Calculated properties

At the r²SCAN level, SnPt3Tl2S6 [No. 164] shows a theoretical least direct gap of 1.30 eV and a theoretical band gap with spin-orbit coupling of 1.16 eV.
At the r²SCAN level, Al4Au3Zr2 [No. 64] shows a theoretical band gap of 0.00 eV.
At the r²SCAN level, In2Sr2Ba2N [No. 141] shows an electrons per atom (filled shells, Ba 5p) of 5.9, a band centre from the Fermi level (filled shells, Ba 5p) of -13.63 eV, an electrons per atom (filled shells, In 5s) of 1.6, a band centre from the Fermi level (filled shells, In 5s) of -4.90 eV, an electrons per atom (filled shells, In 5p) of 2.8 and a band centre from the Fermi level (filled shells, In 5p) of -0.84 eV.
According to r2SCAN+U, Fe3Sb4O6F6 [No. 160] has a net moment of 0.00 μB/atom.
At the r2SCAN+rVV10 level, TiCr2Rb2Te6 [No. 12] shows an energy of formation of -0.80 eV/atom.
At the r2SCAN + SOC level, CaOHI [No. 12] shows a r2SCAN gap with the coupling of 4.48 eV.
At the r²SCAN level, YNbRh2Bi2 [Pmn21] shows a gap slope with pressure of 1.1 meV/GPa, a theoretical gap slope with log volume of -0.13 eV, a theoretical least direct gap slope with log volume of -1.22 eV and a hydrostatic bulk modulus of 117 GPa.
According to r²SCAN, Sn6Rh6Ca [No. 71] has a wavelength (dip in reflectance) of 420 nm and a reflectance (dip in reflectance) of 43 %.
At the r²SCAN level, CuIrRhGe [No. 216] shows a colour CIELAB (L*) of 77, a colour CIELAB (a*) of 1, a colour CIELAB (b*) of 4 and a colour CIELAB (C*) of 4.
According to r²SCAN, ZnAgBa [No. 187] has a states at the Fermi level of 0.68 per eV per atom.
According to r²SCAN, Nb11Ti [No. 65] has an absorption of a small sphere in water (400 to 700 nm) of 14 μm²/μm³ and an absorption of a small sphere in water (700 to 1350 nm) of 4.1 μm²/μm³.
At the r2SCAN+U level, Ni6OF11 [Pm] shows a net moment of 0.00 μB/atom.
According to r²SCAN, InMg2Y2 [No. 65] has a mean spins with what they induce (Y) of 0.77 μB.
At the r²SCAN level, CuCoSr2N [No. 123] shows an electrons per atom (filled shells, Co 3d) of 7.7, a band centre from the Fermi level (filled shells, Co 3d) of -2.31 eV, an electrons per atom (filled shells, Cu 3d) of 9.9, a band centre from the Fermi level (filled shells, Cu 3d) of -2.77 eV, an electrons per atom (filled shells, N 2p) of 4.5 and a band centre from the Fermi level (filled shells, N 2p) of -4.18 eV.
According to r²SCAN, Fe6Ge2B [P-62m] has a states at the Fermi level per eV per atom of its element (Fe 3d) of 0.66, a states at the Fermi level per eV per atom of its element (Ge 4s) of 0.028, a states at the Fermi level per eV per atom of its element (Ge 4p) of 0.13 and a states at the Fermi level per eV per atom of its element (B 2p) of 0.074.
At the r²SCAN level, Ce5Al [P6/mmm] shows a mean Bader charge (Ce) of 0.18 e and a mean Bader charge (Al) of -0.92 e.
According to r²SCAN, Al4Pt3Ca2Ge [No. 115] has a mean Bader charge (Ca) of 1.43 e, a mean Bader charge (Pt) of -2.94 e, a mean Bader charge (Al) of 1.79 e and a mean Bader charge (Ge) of -1.24 e.
At the r²SCAN level, ZnAg3 [No. 194] shows a mean Bader basin volume (Ag) of 17.4 Å³ and a mean Bader basin volume (Zn) of 13.7 Å³.
According to r²SCAN, Sr3Pt7In2 [R-3m] has an energy of formation of -0.83 eV/atom.
According to r²SCAN, the 121Sb Mössbauer parameters of IrHf6Sb2 [No. 189] has an isomer shift against InSb (Sb) of 2.38 mm/s, a quadrupole coupling (Sb) of 0.90 mm/s, a field gradient Vzz (Sb) of -2.06 ×10²¹ V/m² and a field gradient's asymmetry (Sb) of 0.00.
According to r2SCAN+rVV10, Bi3EuO4Cl3 [No. 107] has a mean Bader basin volume (Eu) of 17.0 Å³, a mean Bader basin volume (Bi) of 19.4 Å³, a mean Bader basin volume (O) of 12.5 Å³ and a mean Bader basin volume (Cl) of 26.4 Å³.
At the r²SCAN level, MnMgLaSi2 [No. 119] shows a nearest neighbours (Si–Si) of 2.44 Å, a nearest neighbours (Mg–Si) of 2.62 Å, a nearest neighbours (Mn–Si) of 2.62 Å and a nearest neighbours (La–Si) of 3.25 Å.
At the r²SCAN level, SnGa2Ag2 [No. 127] shows a states at the Fermi level per eV per atom of its element (Ag 4d) of 0.060, a states at the Fermi level per eV per atom of its element (Ga 4s) of 0.15, a states at the Fermi level per eV per atom of its element (Ga 4p) of 0.30, a states at the Fermi level per eV per atom of its element (Sn 5s) of 0.090 and a states at the Fermi level per eV per atom of its element (Sn 5p) of 0.45.
At the r2SCAN+U level, V2MnBaLi2O8 [No. 147] shows a hole mass (in the ab plane) of 12 m_e and a hole mass (along c) of 18 m_e.